Computed values

We ran r2SCAN with semicore states on an O atom (bonded to 1 In and 2 Ga at 1.85 to 2.11 Å) in reduced-density amorphous InGaZnO4 (ρ = 5.24 g cm⁻³) (pristine, quenched model 8) (remark: such values missed their lab check; a learned potential made the glass) and found that its ¹⁷O quadrupole coupling C_Q (eQV_zz/h) is 5.83 MHz.